First-principles data

crystal & space group & theory & result \\
\hline
YTaS$_4$ & P2/m, monoclinic & r2SCAN+D3(BJ)+SOC & volume 22.9 Å³/atom \\
CoNi$_2$Cu$_3$Sn$_6$ & P3m1, trigonal & MACE-MPA-0 (machine-learned potential) & elastic constant C44 47.82 GPa; Poisson's ratio (Hill average) 0.327; longitudinal speed of sound in a polycrystal 4.092 km/s; transverse speed of sound in a polycrystal 2.076 km/s; elastic Debye temperature 262.9 K \\